Relaxed structures from a DFT study of Mg on Si's site next to Sc on Si's site in SiC (P63mc)

They can include metastable forms and reference structures, such as a clean host or a free molecule. Learned potentials proposed many of the starting structures, and made any amorphous part.

A periodic cell (C200MgScSi198, charge +1, net moment 4 μB), relaxed in HSE06:
400
Lattice="15.3638 0 0 -7.6819 13.3055 0 0 0 20.1123" pbc="T T T"
Si 13.825 2.66 0.019
C 6.146 0.001 1.881
C 9.216 -0.001 1.881
C 1.553 2.668 1.864
C 4.617 2.666 1.873
C 7.677 2.665 1.876
C 10.729 2.671 1.858
C 0.013 5.334 1.864
C 3.078 5.326 1.879
C 6.147 5.325 1.882
C 9.216 5.325 1.882
C 12.278 5.335 1.866
C -4.613 7.987 1.88
C -1.539 7.987 1.879
C 1.544 7.988 1.873
C 4.612 7.984 1.882
C 7.682 7.984 1.883
C -6.145 10.641 1.88
C -3.073 10.645 1.882
C 0 10.645 1.881
C 3.073 10.639 1.876
C 6.146 10.642 1.882
C -4.608 13.302 1.879
C 4.604 13.279 1.858
C 7.685 13.289 1.866
C 13.823 2.659 1.96
Si 12.231 1.74 2.436
Si 0.056 1.741 2.501
Si 3.09 1.772 2.494
Si 6.146 1.775 2.505
Si 9.202 1.774 2.499
Si 1.543 4.439 2.497
Si 4.613 4.437 2.508
Si 7.68 4.438 2.509
Si 10.752 4.443 2.502
Si -1.537 4.501 2.501
Si -3.079 7.106 2.512
Si 0.006 7.113 2.494
Si 3.076 7.099 2.508
Si 6.147 7.098 2.511
Si 9.218 7.1 2.511
Si -4.61 9.758 2.511
Si -1.537 9.761 2.508
Si 1.537 9.758 2.505
Si 4.61 9.755 2.509
Si 7.684 9.756 2.511
Si -6.141 12.409 2.512
Si -3.071 12.417 2.508
Si -0.003 12.417 2.508
Si 3.064 12.405 2.499
Si 6.15 12.413 2.502
C 11.963 1.585 4.291
C 0.198 1.67 4.336
C -1.528 4.66 4.336
C 3.14 1.765 4.381
C 6.155 1.772 4.398
C 9.177 1.768 4.395
C 1.544 4.44 4.396
C 4.616 4.439 4.404
C 7.683 4.44 4.405
C 10.761 4.44 4.403
C -3.092 7.133 4.406
C 3.079 7.102 4.404
C 6.148 7.098 4.405
C 9.218 7.101 4.405
C 0.025 7.16 4.381
C -4.607 9.759 4.404
C -1.536 9.767 4.4
C 1.539 9.768 4.398
C 4.613 9.757 4.405
C 7.685 9.756 4.405
C -6.124 12.384 4.406
C -3.065 12.415 4.4
C -0.004 12.417 4.401
C 3.046 12.387 4.395
C 6.152 12.422 4.403
Sc 13.767 2.627 4.812
Si 6.146 0 5.023
Si 1.596 2.643 4.97
Si 4.635 2.665 5.021
Si 7.663 2.671 5.029
Si 10.669 2.685 5.047
Si 3.081 5.327 5.021
Si 6.148 5.328 5.026
Si 9.215 5.332 5.028
Si -3.072 5.368 5.026
Si 0.014 5.384 4.969
Si -4.617 7.999 5.029
Si -1.537 7.999 5.017
Si 1.552 8.005 5.021
Si 4.615 7.983 5.026
Si 7.682 7.984 5.027
Si -6.136 10.631 5.029
Si -3.072 10.645 5.022
Si -0.001 10.646 5.023
Si 3.071 10.624 5.029
Si 6.152 10.638 5.028
Si 4.586 13.22 5.047
Si -7.643 13.284 5.026
Si -4.597 13.298 5.017
Si 1.523 13.299 5.026
C 1.752 2.543 6.828
C 0.005 5.569 6.828
C 6.149 0 6.911
C 4.642 2.658 6.91
C 7.679 2.662 6.914
C 10.718 2.659 6.919
C 3.08 5.327 6.914
C 6.149 5.326 6.915
C 9.216 5.326 6.916
C 12.282 5.329 6.92
C -1.545 8.011 6.907
C 1.55 8.014 6.91
C 4.613 7.985 6.915
C 7.682 7.984 6.914
C 10.749 7.988 6.917
C -3.07 10.647 6.91
C 0.001 10.648 6.911
C 3.072 10.643 6.914
C 6.147 10.641 6.916
C 9.219 10.638 6.917
C -4.59 13.285 6.907
C 1.533 13.304 6.911
C 4.588 13.276 6.919
C 7.683 13.295 6.92
C 13.62 2.542 6.961
Si 4.617 0.884 7.544
Si 7.68 0.887 7.544
Mg 0.006 3.552 7.483
Si 4.618 6.215 7.546
Si 7.681 6.215 7.546
Si 10.747 6.219 7.549
Si -3.084 8.88 7.546
Si 0 8.879 7.544
Si 6.149 8.868 7.546
Si 9.215 8.869 7.549
Si -4.607 11.518 7.546
Si -1.536 11.532 7.542
Si 1.535 11.53 7.544
Si 7.686 11.52 7.549
Si 1.548 0.846 7.553
Si 13.815 0.84 7.581
Si 10.744 0.882 7.551
Si 3.118 3.56 7.554
Si 6.157 3.557 7.552
Si 9.197 3.56 7.557
Si 12.243 3.562 7.581
Si -1.567 6.241 7.553
Si 1.569 6.243 7.554
Si 3.085 8.877 7.552
Si 4.608 11.508 7.557
C 1.537 0.879 9.439
C 4.609 0.887 9.435
C 7.681 0.888 9.435
C 10.753 0.887 9.44
C 3.077 3.549 9.438
C 6.145 3.55 9.439
C 9.209 3.551 9.442
C -1.544 6.214 9.439
C 1.538 6.213 9.438
C 4.609 6.21 9.436
C 7.68 6.21 9.437
C 10.749 6.213 9.44
C -3.076 8.872 9.436
C -0.001 8.871 9.435
C 3.074 8.87 9.439
C 6.145 8.869 9.437
C 9.216 8.87 9.439
C -4.61 11.528 9.436
C -1.537 11.532 9.433
C 1.536 11.531 9.435
C 4.606 11.523 9.442
C 7.682 11.526 9.44
C 13.822 0.861 9.464
C 12.265 3.557 9.464
C -0.008 3.544 9.629
Si 1.557 2.645 10.072
Si 13.792 2.641 10.069
Si 4.614 2.658 10.062
Si 7.677 2.66 10.063
Si 10.738 2.66 10.072
Si -0.004 5.349 10.072
Si 3.075 5.324 10.064
Si 6.146 5.324 10.061
Si 9.214 5.326 10.063
Si 12.28 5.329 10.073
Si -1.54 7.991 10.061
Si 1.536 7.99 10.062
Si 4.61 7.983 10.061
Si 7.681 7.983 10.061
Si 10.751 7.986 10.062
Si -3.073 10.645 10.059
Si -0.002 10.646 10.058
Si 3.069 10.642 10.063
Si 6.146 10.64 10.063
Si 9.218 10.641 10.062
Si -4.605 13.3 10.061
Si -1.537 13.304 10.058
Si 1.533 13.304 10.06
Si 4.6 13.293 10.072
Si 7.682 13.294 10.073
C 6.144 -0.001 11.942
C 9.215 -0.001 11.945
C 4.609 2.66 11.945
C 7.679 2.66 11.946
C 3.071 5.322 11.944
C 6.144 5.322 11.944
C 9.216 5.323 11.946
C -4.61 7.984 11.945
C -1.538 7.986 11.945
C 1.535 7.985 11.944
C 4.608 7.983 11.944
C 7.681 7.983 11.944
C -6.146 10.644 11.945
C -3.074 10.644 11.943
C -0.002 10.644 11.942
C 3.07 10.643 11.945
C 6.144 10.643 11.946
C -4.609 13.303 11.945
C 1.542 2.656 11.959
C 10.747 2.658 11.953
C 13.816 2.655 11.96
C -3.075 5.325 11.952
C -0.002 5.33 11.959
C -7.681 13.302 11.952
C 4.602 13.301 11.953
Si -0.003 1.771 12.578
Si 3.079 1.768 12.581
Si 6.145 1.772 12.574
Si 9.212 1.772 12.578
Si 12.279 1.768 12.584
Si -1.541 4.435 12.578
Si 1.537 4.436 12.577
Si 4.609 4.435 12.573
Si 7.68 4.435 12.574
Si 10.751 4.435 12.577
Si -3.075 7.099 12.578
Si -0.002 7.105 12.581
Si 3.072 7.097 12.573
Si 6.145 7.096 12.573
Si 9.217 7.097 12.574
Si -4.61 9.758 12.574
Si -1.538 9.759 12.574
Si 1.534 9.758 12.574
Si 4.607 9.756 12.574
Si 7.681 9.756 12.574
Si -6.144 12.416 12.578
Si -3.072 12.417 12.574
Si -0.003 12.418 12.573
Si 3.067 12.415 12.578
Si 6.143 12.416 12.577
C -0.002 1.773 14.467
C 3.073 1.773 14.468
C 6.144 1.773 14.463
C 9.215 1.773 14.467
C 12.287 1.772 14.471
C -1.538 4.435 14.467
C 1.535 4.435 14.465
C 4.608 4.435 14.462
C 7.68 4.435 14.463
C 10.753 4.435 14.466
C -3.074 7.097 14.466
C -0.002 7.098 14.468
C 3.071 7.097 14.462
C 6.145 7.096 14.462
C 9.217 7.097 14.463
C -4.61 9.758 14.463
C -1.538 9.758 14.463
C 1.534 9.757 14.463
C 4.607 9.757 14.463
C 7.681 9.757 14.463
C -6.146 12.418 14.466
C -3.074 12.418 14.463
C -0.002 12.418 14.463
C 3.07 12.417 14.467
C 6.144 12.418 14.466
Si 6.144 -0.001 15.084
Si 9.215 -0.001 15.085
Si 15.362 -0.001 15.087
Si 1.535 2.661 15.087
Si 4.609 2.661 15.085
Si 7.679 2.661 15.083
Si 10.751 2.661 15.087
Si 13.825 2.66 15.087
Si -0.001 5.322 15.087
Si 3.073 5.323 15.083
Si 6.145 5.323 15.083
Si 9.216 5.323 15.083
Si 12.289 5.322 15.087
Si -4.611 7.984 15.084
Si -1.539 7.985 15.086
Si 1.536 7.984 15.084
Si 4.609 7.983 15.083
Si 7.681 7.983 15.083
Si -6.146 10.643 15.084
Si -3.074 10.644 15.084
Si -0.002 10.644 15.084
Si 3.071 10.643 15.083
Si 6.145 10.642 15.083
Si -4.609 13.303 15.086
Si 4.607 13.303 15.087
C 3.072 -0.001 16.97
C 6.144 0 16.969
C 9.216 -0.001 16.969
C 12.291 -0.001 16.973
C 15.362 0 16.972
C 1.534 2.662 16.972
C 4.609 2.661 16.968
C 7.68 2.661 16.967
C 10.753 2.662 16.973
C 13.826 2.661 16.972
C -0.001 5.321 16.972
C 3.073 5.323 16.966
C 6.145 5.323 16.967
C 9.216 5.324 16.966
C 12.289 5.321 16.972
C -4.611 7.984 16.968
C -1.538 7.984 16.97
C 1.536 7.984 16.968
C 4.609 7.983 16.967
C 7.681 7.983 16.968
C -6.146 10.644 16.968
C -3.074 10.644 16.969
C -0.001 10.644 16.969
C 3.071 10.643 16.967
C 6.145 10.642 16.966
Si 1.537 0.886 17.596
Si 4.609 0.887 17.596
Si 7.68 0.887 17.595
Si 10.752 0.886 17.593
Si 13.827 0.889 17.6
Si -0.004 3.546 17.601
Si 3.074 3.55 17.593
Si 6.145 3.55 17.594
Si 12.292 3.548 17.6
Si 9.214 3.551 17.591
Si -1.538 6.211 17.596
Si 1.538 6.21 17.593
Si 4.609 6.21 17.595
Si 7.68 6.21 17.595
Si 10.751 6.211 17.594
Si -3.075 8.871 17.596
Si -0.001 8.871 17.596
Si 3.073 8.869 17.594
Si 6.145 8.869 17.595
Si 9.217 8.87 17.596
Si -4.61 11.53 17.596
Si -1.538 11.531 17.596
Si 1.535 11.53 17.595
Si 4.609 11.527 17.591
Si 7.681 11.528 17.594
C 1.537 0.886 19.486
C 4.609 0.888 19.487
C 7.681 0.888 19.487
C 10.752 0.886 19.484
C 13.827 0.89 19.497
C -0.005 3.546 19.5
C 12.293 3.547 19.497
C 3.076 3.552 19.481
C 6.145 3.551 19.484
C 9.211 3.553 19.48
C -1.537 6.211 19.486
C 1.54 6.211 19.481
C 4.611 6.211 19.486
C 7.68 6.211 19.487
C 10.75 6.212 19.483
C -3.075 8.871 19.487
C 0 8.871 19.487
C 3.075 8.869 19.484
C 6.146 8.869 19.487
C 9.217 8.87 19.487
C -4.61 11.53 19.487
C -1.537 11.532 19.488
C 1.536 11.531 19.487
C 4.61 11.524 19.48
C 7.681 11.527 19.483
Si 6.144 0 20.106
Si 9.215 -0.001 20.104
Si 1.544 2.663 20.098
Si 4.611 2.664 20.101
Si 7.678 2.664 20.102
Si 10.743 2.666 20.087
Si 0.005 5.328 20.098
Si 3.076 5.324 20.104
Si 6.146 5.324 20.107
Si 9.215 5.326 20.105
Si 12.285 5.329 20.1
Si -4.612 7.985 20.106
Si -1.539 7.985 20.105
Si 1.539 7.985 20.101
Si 4.61 7.983 20.107
Si 7.682 7.984 20.108
Si -6.146 10.642 20.106
Si -3.074 10.644 20.107
Si -0.001 10.644 20.106
Si 3.073 10.641 20.102
Si 6.147 10.641 20.105
Si -4.609 13.304 20.105
Si 4.607 13.294 20.087
Si 7.685 13.297 20.1

A periodic cell (C200MgScSi198, net moment 3 μB), relaxed in HSE06:
400
Lattice="15.3638 0 0 -7.6819 13.3055 0 0 0 20.1123" pbc="T T T"
Si 10.755 2.661 -0.002
C -0.001 0.001 1.883
C 3.074 0.001 1.882
C 6.147 0 1.883
C 9.22 0.001 1.884
C 12.291 0 1.885
C -1.537 2.661 1.885
C 1.533 2.663 1.877
C 4.613 2.664 1.875
C 7.684 2.661 1.883
C 10.755 2.661 1.885
C -3.072 5.32 1.884
C 0 5.32 1.88
C 3.074 5.322 1.88
C 6.146 5.322 1.881
C 9.219 5.32 1.883
C -4.609 7.982 1.883
C -1.534 7.979 1.877
C 1.539 7.982 1.877
C 4.61 7.983 1.88
C 7.681 7.979 1.875
C -6.146 10.643 1.882
C -3.071 10.643 1.882
C 0.005 10.645 1.877
C 3.075 10.645 1.88
C 6.142 10.646 1.877
Si 0 1.775 2.511
Si 3.074 1.783 2.493
Si 6.147 1.777 2.507
Si 9.219 1.774 2.513
Si 12.291 1.774 2.513
Si -1.536 4.435 2.512
Si 1.537 4.436 2.507
Si 4.61 4.437 2.507
Si 7.682 4.435 2.51
Si 10.755 4.434 2.513
Si -3.072 7.094 2.508
Si 0.005 7.093 2.503
Si 3.074 7.095 2.508
Si 6.145 7.095 2.507
Si 9.217 7.094 2.507
Si -4.607 9.756 2.507
Si -1.529 9.753 2.494
Si 1.541 9.755 2.503
Si 4.609 9.756 2.507
Si 7.674 9.752 2.493
Si -6.148 12.42 2.505
Si -3.071 12.418 2.507
Si 0.003 12.419 2.508
Si 3.074 12.418 2.512
Si 6.145 12.418 2.511
C 0.001 1.774 4.405
C 3.074 1.797 4.376
C 6.146 1.778 4.397
C 9.219 1.774 4.405
C 12.292 1.774 4.406
C -1.535 4.435 4.404
C 1.539 4.438 4.398
C 4.611 4.438 4.399
C 7.682 4.435 4.402
C 10.755 4.435 4.405
C -3.071 7.095 4.4
C 0.01 7.09 4.391
C 3.076 7.094 4.4
C 6.144 7.093 4.399
C 9.215 7.094 4.397
C -1.513 9.744 4.381
C 7.663 9.745 4.376
C -4.606 9.757 4.405
C 1.547 9.752 4.391
C 4.608 9.754 4.398
C -6.147 12.419 4.398
C -3.071 12.416 4.405
C 0.002 12.418 4.4
C 3.074 12.417 4.404
C 6.146 12.417 4.405
Si -0.001 0.001 5.026
Si 3.071 0.021 4.987
Si 6.15 0.008 5.017
Si 9.22 0 5.027
Si 12.291 0 5.027
Si -1.536 2.661 5.027
Si 1.536 2.667 5.019
Si 4.612 2.667 5.019
Si 7.683 2.663 5.024
Si 10.755 2.661 5.027
Si -3.072 5.321 5.027
Si 0.004 5.32 5.021
Si 3.075 5.322 5.023
Si 6.147 5.322 5.022
Si 9.217 5.32 5.024
Si -1.523 7.97 5.009
Si 1.542 7.98 5.02
Si 4.61 7.981 5.023
Si 7.678 7.977 5.019
Si 10.75 7.976 5.017
Si -3.05 10.631 4.999
Si 0.018 10.639 5.009
Si 3.076 10.642 5.021
Si 6.14 10.641 5.019
Si 9.199 10.635 4.988
C 3.07 0.219 6.828
C 9.028 10.538 6.828
C 6.153 0.018 6.895
C 9.222 0.001 6.915
C 12.29 0.001 6.914
C 15.359 0.003 6.916
C -1.538 2.662 6.914
C 1.529 2.687 6.905
C 4.618 2.685 6.908
C 7.685 2.666 6.909
C 10.755 2.661 6.913
C -3.072 5.319 6.915
C 0.008 5.319 6.905
C 3.075 5.324 6.909
C 6.144 5.323 6.909
C 9.216 5.317 6.909
C -1.497 7.947 6.883
C 1.546 7.978 6.907
C 4.609 7.98 6.909
C 7.666 7.963 6.908
C 10.743 7.968 6.895
C -2.836 10.508 6.863
C 0.051 10.629 6.883
C 3.08 10.639 6.905
C 6.119 10.638 6.905
Si 1.514 0.916 7.549
Si 4.631 0.91 7.55
Si 7.691 0.898 7.548
Si 10.756 0.89 7.545
Si 13.821 0.891 7.546
Si 9.22 3.547 7.544
Si 12.289 3.546 7.545
Si -0.007 3.554 7.545
Si 3.074 3.555 7.543
Si 6.156 3.555 7.546
Si -1.526 6.187 7.548
Si 1.54 6.207 7.542
Si 4.61 6.209 7.542
Si 7.681 6.196 7.546
Si 10.75 6.196 7.548
Si -3.053 8.766 7.54
Si 9.21 8.84 7.55
Si 0.012 8.863 7.537
Si 3.076 8.868 7.542
Si 6.14 8.866 7.543
Mg -4.594 11.523 7.473
Si 1.56 11.534 7.548
Si 4.6 11.534 7.545
Si 7.646 11.536 7.549
Si -1.437 11.567 7.54
C 1.509 0.93 9.435
C 4.611 0.892 9.44
C 7.704 0.927 9.437
C 10.759 0.89 9.435
C 13.822 0.89 9.436
C -0.002 3.548 9.434
C 9.22 3.547 9.434
C 12.291 3.543 9.435
C 3.074 3.553 9.435
C 6.148 3.553 9.436
C -1.513 6.169 9.436
C 1.54 6.207 9.433
C 4.61 6.209 9.434
C 7.679 6.204 9.436
C 10.731 6.171 9.437
C -3.07 8.634 9.357
C 0.001 8.87 9.428
C 3.076 8.868 9.433
C 6.142 8.867 9.435
C 9.215 8.866 9.44
C 1.583 11.531 9.436
C 4.608 11.533 9.434
C 7.631 11.534 9.435
C -1.33 11.647 9.357
C -4.858 11.675 9.529
Si -1.528 7.942 10.049
Sc -3.076 10.646 9.95
Si 0.04 10.657 10.049
Si 6.181 0.024 10.054
Si 9.224 0.003 10.056
Si 12.289 0.001 10.058
Si 15.353 0.006 10.061
Si 3.039 0.08 10.1
Si -1.538 2.663 10.058
Si 1.529 2.685 10.063
Si 4.613 2.67 10.061
Si 7.691 2.676 10.062
Si 10.754 2.661 10.057
Si 0.01 5.311 10.061
Si 3.075 5.326 10.058
Si 6.143 5.324 10.06
Si 9.21 5.307 10.062
Si 12.291 5.316 10.056
Si 10.752 7.94 10.054
Si 1.537 7.983 10.055
Si 4.607 7.98 10.058
Si 7.676 7.976 10.061
Si 3.087 10.642 10.061
Si 6.121 10.639 10.063
Si 9.132 10.633 10.1
C -0.001 0.001 11.944
C 6.146 0.004 11.945
C 9.218 0.001 11.942
C 12.29 0 11.943
C -1.537 2.662 11.943
C 1.536 2.669 11.949
C 4.609 2.666 11.947
C 7.682 2.666 11.947
C 10.754 2.662 11.943
C -3.074 5.322 11.942
C 0.002 5.322 11.946
C 3.072 5.324 11.944
C 6.144 5.323 11.945
C 9.214 5.32 11.947
C -1.536 7.982 11.941
C 1.535 7.984 11.942
C 4.607 7.983 11.944
C 7.677 7.981 11.947
C 10.751 7.981 11.945
C 0.001 10.645 11.941
C 3.074 10.642 11.946
C 6.138 10.641 11.949
C 3.07 0.023 11.977
C 9.198 10.635 11.977
C -3.082 10.65 12.094
Si -0.001 1.777 12.573
Si 3.072 1.79 12.591
Si 6.146 1.775 12.575
Si 9.217 1.774 12.571
Si 12.29 1.775 12.571
Si -1.537 4.437 12.571
Si 1.535 4.44 12.577
Si 4.609 4.439 12.574
Si 7.68 4.436 12.577
Si 10.754 4.436 12.571
Si -3.073 7.099 12.571
Si -0.003 7.099 12.572
Si 3.07 7.098 12.572
Si 6.143 7.095 12.574
Si 9.218 7.095 12.575
Si 7.668 9.75 12.591
Si -4.608 9.757 12.598
Si -1.545 9.762 12.586
Si 1.533 9.759 12.572
Si 4.604 9.756 12.577
Si -6.148 12.42 12.582
Si -3.072 12.418 12.598
Si -0.003 12.417 12.571
Si 3.071 12.418 12.571
Si 6.143 12.417 12.573
C -0.001 1.775 14.465
C 3.071 1.784 14.477
C 6.145 1.778 14.467
C 9.218 1.775 14.463
C 12.29 1.775 14.462
C -1.537 4.436 14.463
C 1.536 4.438 14.467
C 4.608 4.438 14.465
C 7.68 4.436 14.467
C 10.754 4.435 14.463
C -3.074 7.098 14.466
C 0 7.096 14.464
C 3.071 7.097 14.463
C 6.143 7.096 14.465
C 9.215 7.094 14.467
C -4.626 9.749 14.49
C -1.524 9.75 14.483
C 1.537 9.758 14.464
C 4.606 9.757 14.467
C 7.672 9.754 14.477
C -6.146 12.419 14.473
C -3.074 12.438 14.49
C -0.002 12.419 14.466
C 3.072 12.419 14.463
C 6.144 12.418 14.465
Si -0.001 0.001 15.087
Si 3.072 0.007 15.095
Si 6.146 0.005 15.093
Si 9.216 0 15.083
Si 12.289 0.001 15.083
Si -1.538 2.662 15.083
Si 1.534 2.665 15.089
Si 4.61 2.665 15.089
Si 7.682 2.662 15.085
Si 10.754 2.662 15.083
Si -3.074 5.324 15.083
Si -0.001 5.324 15.084
Si 3.072 5.324 15.085
Si 6.144 5.323 15.086
Si 9.217 5.322 15.085
Si -1.535 7.983 15.089
Si 1.535 7.984 15.083
Si 4.607 7.983 15.085
Si 7.679 7.98 15.089
Si 10.75 7.981 15.093
Si -3.074 10.645 15.075
Si 0.001 10.643 15.089
Si 3.07 10.645 15.084
Si 6.14 10.645 15.089
Si 9.212 10.642 15.095
C 3.069 0.003 16.979
C 6.148 0.003 16.977
C 9.219 0.001 16.97
C 12.29 0.001 16.969
C 15.362 0.001 16.973
C -1.538 2.661 16.969
C 1.534 2.663 16.974
C 4.61 2.663 16.974
C 7.683 2.661 16.971
C 10.754 2.661 16.97
C -3.074 5.321 16.97
C -0.001 5.322 16.97
C 3.072 5.323 16.97
C 6.145 5.322 16.971
C 9.218 5.321 16.971
C -1.537 7.981 16.975
C 1.536 7.984 16.969
C 4.608 7.983 16.97
C 7.681 7.982 16.974
C 10.754 7.98 16.977
C -3.074 10.645 16.97
C 0.002 10.646 16.975
C 3.072 10.646 16.97
C 6.143 10.646 16.974
C 9.214 10.646 16.979
Si 1.534 0.888 17.601
Si 4.609 0.888 17.6
Si 7.683 0.888 17.6
Si 10.754 0.888 17.597
Si 13.826 0.888 17.598
Si -0.003 3.549 17.597
Si 3.072 3.549 17.597
Si 6.147 3.549 17.598
Si 9.219 3.548 17.598
Si 12.29 3.548 17.597
Si -1.538 6.208 17.598
Si 1.535 6.21 17.596
Si 4.609 6.209 17.597
Si 7.682 6.208 17.598
Si 10.755 6.208 17.6
Si -3.074 8.871 17.597
Si -0.001 8.871 17.597
Si 3.072 8.871 17.596
Si 6.144 8.871 17.597
Si 9.218 8.87 17.6
Si -4.609 11.531 17.598
Si -1.538 11.532 17.597
Si 1.536 11.533 17.598
Si 4.607 11.533 17.597
Si 7.68 11.533 17.601
C 1.535 0.888 19.492
C 4.61 0.888 19.491
C 7.683 0.888 19.492
C 10.755 0.888 19.49
C 13.826 0.888 19.49
C -0.002 3.548 19.488
C 3.072 3.548 19.488
C 6.148 3.549 19.488
C 9.219 3.547 19.49
C 12.291 3.547 19.49
C -1.537 6.207 19.489
C 1.536 6.208 19.487
C 4.609 6.209 19.488
C 7.683 6.207 19.488
C 10.755 6.208 19.492
C -3.073 8.87 19.49
C 0 8.87 19.488
C 3.073 8.871 19.487
C 6.145 8.871 19.488
C 9.218 8.87 19.491
C -4.609 11.531 19.491
C -1.536 11.532 19.49
C 1.538 11.533 19.489
C 4.608 11.534 19.488
C 7.681 11.533 19.492
Si -0.002 0.001 20.109
Si 3.073 0 20.107
Si 6.146 0 20.108
Si 9.22 0.001 20.11
Si 12.29 0.001 20.11
Si -1.537 2.661 20.11
Si 1.534 2.663 20.105
Si 4.611 2.663 20.104
Si 7.683 2.661 20.109
Si -3.073 5.321 20.11
Si -0.001 5.321 20.107
Si 3.073 5.322 20.107
Si 6.146 5.322 20.108
Si 9.219 5.321 20.109
Si -4.609 7.983 20.108
Si -1.536 7.981 20.104
Si 1.537 7.983 20.105
Si 4.609 7.983 20.107
Si 7.681 7.981 20.104
Si -6.146 10.644 20.107
Si -3.072 10.644 20.106
Si 0.002 10.645 20.104
Si 3.073 10.645 20.107
Si 6.143 10.646 20.105
